Li4Si2SeS5 [Cm]; PET-OMAD-S (machine-learned potential); transverse speed of sound in a polycrystal 2.651 km/s; elastic Debye temperature 326.4 K
M-YTaO<sub>4</sub> [C2/c], K<sub>Y</sub>, 1 of 8 replaced; DFT (LDA) (remark: doubtful: it includes the strain energy of another functional's geometry); substitution energy 10.77 eV
cubic RhPdNiAl [F-43m], Cu<sub>Ni</sub>, 1 of 8 replaced; DFT (PBEsol); density of states within about 0.4 eV of the Fermi level 1.083 states/eV per atom; spin polarisation near the Fermi level -40.72 %; net spin moment of the cell 5.947 μB; largest spin moment on one atom 0.597 μB
SnPt11Al4 [Pm], far pair; SOGGA; density of states within about 0.4 eV of the Fermi level 0.250 states/eV per atom
Cs2PtF4BrCl [I4mm]; DFT (LDA) (remark: doubtful: it includes the strain energy of another functional's geometry); formation energy -2.01 eV per atom
triclinic InSb<sub>3</sub>S<sub>2</sub>Te<sub>4</sub> [P1], two-dimensional crystal, 1-layer slab; rVV10; mean electron effective mass 0.48 electron masses
hexagonal BaRh<sub>3</sub>Ge<sub>2</sub> [P6/mmm]; PBEsol+DMFT; largest lasting moment of a d shell in the paramagnet 0.035 μB; largest instantaneous moment of a d shell 1.119 μB; mass enhancement of the quasiparticles 1.086
monoclinic Pd<sub>5</sub>Au [C2/m]; DFT (PBEsol); bulk modulus 200 GPa
W2SSeTe2 [P3m1], Cl substituting for S, 1 in 4; rev-vdW-DF2; substitution energy 1.38 eV
monoclinic Ca<sub>2</sub>LaInSe<sub>2</sub>S<sub>2</sub> [P2/m]; DFT (r2SCAN); bulk modulus 49 GPa
cubic HfFe<sub>5</sub> [F-43m]; N12; density of states within about 0.4 eV of the Fermi level 0.962 states/eV per atom; spin polarisation near the Fermi level -27.60 %; largest spin moment on one atom 2.746 μB
rhombohedral PtPdGe<sub>4</sub> [R-3m]; BEEF-vdW; density of states within about 0.4 eV of the Fermi level 0.414 states/eV per atom
CoPt3Ni2 [Cmmm]; DFT (PBEsol); formation energy -0.09 eV per atom
trigonal TaCo<sub>2</sub>P<sub>2</sub> [P-3m1], Te<sub>P</sub>, 1 of 12 replaced; DFT (r2SCAN); density of states within about 0.4 eV of the Fermi level 0.578 states/eV per atom
ScIr2Ga4 [R-3m], Zn substituting for Ga (10-fold site), 1 in 16; mBEEF; density of states within about 0.4 eV of the Fermi level 0.445 states/eV per atom
hexagonal V<sub>4</sub>InAlC<sub>2</sub> [P-6m2], neutral v<sub>C</sub>, 32-site supercell, all Δμ = 0 relative to the elemental phases; DFT (PBEsol); formation energy 2.79 eV